Q: What does DFT-r2SCAN give for an In atom (bonded to 4 O; 2.45 Å from the defect) at interstitial H (charge +1; as a hydroxyl; nearest metals In at 2.4 Å, Ga at 2.4 Å, Ga at 2.5 Å, In at 2.6 Å and In at 3.8 Å) in amorphous In-Ga mixed oxide with a molar In-to-Ga ratio of 1:1 (remark: not checked against measurements; a learned potential made the glass; without the cell's charged background, about 0.2 eV higher per unit of positive charge; with the core hole its sign may differ)?
A: The In 1s XPS binding energy shift (initial-state approximation) referenced to the mean of all In sites in the defect-free film is 0.73 eV and the defect-induced initial-state shift in the In 1s binding energy of the same atom is -0.01 eV.

Task: estimate the PBEsol on r2SCAN+rVV10 geometries result for a slab model of the tetragonal ZrO2 (101) surface (P42/nmc, free-standing, 6 cation layers) (Miller indices referred to the 3.6 × 3.6 × 5.2 Å cell, unpassivated, 1 Hf_Zr per 45 Å² surface cell, dopants in the outermost cation layer) (remark: the same calculation in r2SCAN+rVV10 missed its lab check).
Answer: segregation energy from the film's middle (negative if favorable) 0.078 eV per Hf

Q: What does RPBE//rev-vdW-DF2 give for atomic I adsorbed on Ni/Si-terminated NiSi(111) precovered with 1.3 iPr-amd per nm² (1.54 nm² cell, iPr-amd: N,N'-diisopropylacetamidinate) (remark: the same calculation in rev-vdW-DF2 missed its lab check on clean surfaces; the layer rearranges into a higher form than its reference, and a lower one may exist; the clean surface's cell may differ in width)?
A: The coverage-induced change in adsorption energy from the clean surface (positive if weaker) is 0.62 eV.

Task: estimate the DFT-r2SCAN result for an O atom (bonded to 1 In and 2 Ga; 3.16 Å from the defect) at an O vacancy (charge +2; the missing O was bonded to 1 In and 2 Ga; nearest metals In at 2.2 Å, Ga at 2.4 Å, Ga at 3.2 Å, In at 3.7 Å and Ga at 3.8 Å) in amorphous In-Ga-Zn-O (In:Ga:Zn = 3:2:1) (remark: not checked against measurements; a learned potential made the glass; without the cell's charged background, about 0.2 eV higher per unit of positive charge; with the core hole its sign may differ).
Answer: O 1s XPS binding energy shift (initial-state approximation) referenced to the mean of all O sites in the defect-free film 0.25 eV and defect-induced initial-state shift in the O 1s binding energy of the same atom 0.27 eV

Task: estimate the PBEsol on r2SCAN+rVV10 geometries result for a zero-bias MIM junction of FE ZrO2(111) (Pca2_1) with Ru(0001) on both sides (6 cation planes thick, hcp Ru strained to fit the film, abrupt single-domain model, polarization counted from cubic fluorite, with 1 O added for each outermost cation at its top interface, at the top electrode) (remark: the same calculation in r2SCAN+rVV10 missed its lab check; includes any change in the interface's bonding).
Answer: n-type Schottky barrier for P away from the electrode relative to P toward it 0.28 eV

Task: estimate the rev-vdW-DF2//r2SCAN+rVV10 result for a neutral Ga atom on Ge's site in clean Ge(001)-(2×1) (surface cell area 1.28 nm²) (remark: r2SCAN+rVV10 missed its lab check).
Answer: E(layer 2) − E(layer 9) 0.04 eV

Q: What does DFT-r2SCAN give for Tl on Si's site at the 90° Shockley partial in Si (Fd-3m) (Burgers vector 1/6⟨112⟩, line along ⟨110⟩, glide plane (111), core structure: glide set, with the double-period reconstruction, one defect per 15.4 Å of line) (remark: not checked against measurements)?
A: The 0/-1 charge-state transition energy in the bulk crystal, away from the dislocation, referenced to the bulk valence band edge is 0.11 eV.

Task: estimate the DFT-HSE06 result for Y on Hf's site next to interstitial Cu in monoclinic HfO2 (P21/c) (charge -1, spin 1/2, about C1 symmetry, nucleus: Hf with 7 O at 2.04 to 2.26 Å, 4.28 Å from the atom with the most spin) (remark: hardly checked against measurements for such a metal; this charge is never the stable one; the orbital term is left out, and may be large; the isotropic part lacks core polarization).
Answer: ¹⁷⁷Hf principal hyperfine coupling constant (smallest in magnitude) 38.8 MHz, intermediate-magnitude principal value of the ¹⁷⁷Hf hyperfine tensor 39.6 MHz and largest-magnitude principal value of the ¹⁷⁷Hf hyperfine tensor 42.9 MHz

Q: What does r2SCAN on HSE06 geometries give for a N–Ti defect pair (NO–TiIn) in bixbyite In2O3 (Ia-3, #206) (charge +1, spin 1/2, on the In site with 6 O at a mean 2.19 Å, about C1 symmetry, nucleus: In with 5 O at 2.09 to 2.20 Å and 1 N at 2.50 Å, 2.5 Å from the atom with the most spin) (remark: this charge is never the stable one)?
A: The CQ(¹¹⁵In) is -98.9 MHz and the spin-up minus spin-down electron count in the atom's Voronoi cell is 0.007 electrons.

Task: estimate the harmonic transition-state theory on rev-vdW-DF2 result for the reaction Ru(PF3)5* → Ru(PF3)4* + PF3* on Ru(0001) precovered with 1.9 PF3 per nm² (1.59 nm² cell) (remark: this method missed its lab check on clean surfaces' barriers; the saddle is mainly another motion than the bond's breaking; may be too fast, as any rise to the separated fragments isn't counted; further bonds break past the saddle).
Answer: log10 of the forward rate constant in s⁻¹ at 200 °C 7.2, log10 of the forward rate constant in s⁻¹ at 300 °C 7.9 and log10 of the forward rate constant in s⁻¹ at 400 °C 8.4

Q: What does BEEF-vdW on rev-vdW-DF2 geometries give for an ordered monolayer of the amine C6H7N (R-NH2 → RNH2*, R = phenyl) on bare hexagonal La2O3(0001) (4.99 molecules per nm², 2 per cell) (remark: this kind of calculation missed its lab check; such changes were mostly too negative)?
A: The WF shift vs. uncoated substrate (flat-band vacuum-level step) is -0.36 eV.

Task: estimate the detailed balance with unit sticking on rev-vdW-DF2 result for Al(CH3CH(CH2)CH3)2(dmap) adsorbed on Al/Cu-terminated η2-CuAl(001) (axes b < c < a) (dmap: 1-dimethylamino-2-propoxide) (remark: this method missed its lab check on binding energies).
Answer: log10(kd/s⁻¹) for desorption at 200 °C -4.1, log10(kd/s⁻¹) for desorption at 300 °C 0.0 and log10(kd/s⁻¹) for desorption at 400 °C 2.9